{"formula": "a-InGaZnO₄ (low density, 5.24 g/cc)", "case": "Ga atom (bonded to 4 O; 3.48 Å from the defect) at interstitial H (charge -1; as H on metal; nearest metals In at 1.7 Å, Ga at 3.1 Å, Ga at 3.5 Å, Zn at 3.7 Å and Ga at 3.7 Å)", "xc": "DFT-r2SCAN", "remark": "not checked against measurements; a learned potential made the glass; usually not the lowest form at this charge; without the cell's charged background, about 0.2 eV higher per unit of positive charge; with the core hole its sign may differ", "Ga 1s BE shift (initial state only) vs. mean Ga BE of the defect-free film [eV]": 0.02, "initial-state Ga 1s core-level binding energy shift relative to the same atom in the defect-free structure [eV]": 0.19}
{"formula": "amorphous In-Ga-Zn-O (In:Ga:Zn = 1:1:2)", "case": "Ga atom (bonded to 4 O; 2.52 Å from the defect) at interstitial H (charge +1; as a hydroxyl; nearest metals Zn at 2.3 Å, Zn at 2.5 Å, Ga at 2.5 Å, In at 2.9 Å and Ga at 3.0 Å)", "xc": "DFT-r2SCAN", "remark": "not checked against measurements; a learned potential made the glass; without the cell's charged background, about 0.2 eV higher per unit of positive charge; with the core hole its sign may differ", "Ga 1s BE shift (initial state only) vs. mean Ga BE of the defect-free film [eV]": 0.16, "initial-state Ga 1s core-level binding energy shift relative to the same atom in the defect-free structure [eV]": 0.17}
{"formula": "Ga-Zn-O in the amorphous phase (Ga:Zn at. ratio 1:2)", "case": "Ga atom (bonded to 5 O; 3.80 Å from the defect) at an O vacancy holding two H (charge +2; as one H on metal and a hydroxyl; the missing O was bonded to 2 Ga and 1 Zn; nearest metals Ga at 1.8 Å, Ga at 1.9 Å, Zn at 2.3 Å, Zn at 2.7 Å and Zn at 3.6 Å)", "xc": "DFT-r2SCAN", "remark": "not checked against measurements; a learned potential made the glass; without the cell's charged background, about 0.2 eV higher per unit of positive charge; with the core hole its sign may differ", "Ga 1s BE shift (initial state only) vs. mean Ga BE of the defect-free film [eV]": 0.30, "initial-state Ga 1s core-level binding energy shift relative to the same atom in the defect-free structure [eV]": 0.16}
{"formula": "In-Ga-O in the amorphous phase (In:Ga at. ratio 1:2)", "case": "Ga atom (bonded to 5 O; 3.96 Å from the defect) at an O vacancy (charge 0; the missing O was bonded to 1 In and 3 Ga; nearest metals In at 1.8 Å, Ga at 1.9 Å, Ga at 2.3 Å, Ga at 2.3 Å and Ga at 3.2 Å)", "xc": "DFT-r2SCAN", "remark": "not checked against measurements; a learned potential made the glass; with the core hole its sign may differ", "Ga 1s BE shift (initial state only) vs. mean Ga BE of the defect-free film [eV]": 0.06, "initial-state Ga 1s core-level binding energy shift relative to the same atom in the defect-free structure [eV]": 0.01}
{"formula": "Ga₂O₃ (amorphous)", "case": "Ga atom (bonded to 4 O; 3.77 Å from the defect) at an O vacancy holding one H (charge -1; as H on metal; the missing O was bonded to 3 Ga; nearest metals Ga at 1.1 Å, Ga at 1.6 Å, Ga at 2.5 Å, Ga at 3.1 Å and Ga at 3.4 Å)", "xc": "DFT-r2SCAN", "remark": "not checked against measurements; a learned potential made the glass; metals trap two of the electrons, and in HSE06 such forms are almost never as stable as charge +1; without the cell's charged background, about 0.2 eV higher per unit of positive charge; with the core hole its sign may differ", "Ga 1s BE shift (initial state only) vs. mean Ga BE of the defect-free film [eV]": -0.14, "initial-state Ga 1s core-level binding energy shift relative to the same atom in the defect-free structure [eV]": -0.09}
{"formula": "amorphous In-Ga-Zn-O (In:Ga:Zn = 1:3:2)", "case": "Ga atom (bonded to 4 O; 3.46 Å from the defect) at interstitial H (charge +1; as a hydroxyl; nearest metals Ga at 2.4 Å, Ga at 2.5 Å, Ga at 2.5 Å, Ga at 2.7 Å and In at 3.2 Å)", "xc": "DFT-r2SCAN", "remark": "not checked against measurements; a learned potential made the glass; without the cell's charged background, about 0.2 eV higher per unit of positive charge; with the core hole its sign may differ", "Ga 1s BE shift (initial state only) vs. mean Ga BE of the defect-free film [eV]": 0.17, "initial-state Ga 1s core-level binding energy shift relative to the same atom in the defect-free structure [eV]": 0.14}
{"formula": "Ga-Zn-O in the amorphous phase (Ga:Zn at. ratio 5:1)", "case": "Ga atom (bonded to 5 O; 3.30 Å from the defect) at an O vacancy holding two H (charge 0; as two H on metals; the missing O was bonded to 2 Ga and 2 Zn; nearest metals Zn at 1.8 Å, Ga at 2.0 Å, Ga at 2.1 Å, Zn at 2.3 Å and Ga at 3.3 Å)", "xc": "DFT-r2SCAN", "remark": "not checked against measurements; a learned potential made the glass; with the core hole its sign may differ", "Ga 1s BE shift (initial state only) vs. mean Ga BE of the defect-free film [eV]": -0.08, "initial-state Ga 1s core-level binding energy shift relative to the same atom in the defect-free structure [eV]": 0.17}
{"formula": "In-Ga-O in the amorphous phase (In:Ga at. ratio 1:5)", "case": "Ga atom (bonded to 4 O; 2.96 Å from the defect) at an O vacancy holding two H (charge 0; as two H on metals; the missing O was bonded to 3 Ga; nearest metals Ga at 2.0 Å, Ga at 2.0 Å, Ga at 2.5 Å, Ga at 3.2 Å and Ga at 3.6 Å)", "xc": "DFT-r2SCAN", "remark": "not checked against measurements; a learned potential made the glass; with the core hole its sign may differ", "Ga 1s BE shift (initial state only) vs. mean Ga BE of the defect-free film [eV]": 0.18, "initial-state Ga 1s core-level binding energy shift relative to the same atom in the defect-free structure [eV]": -0.09}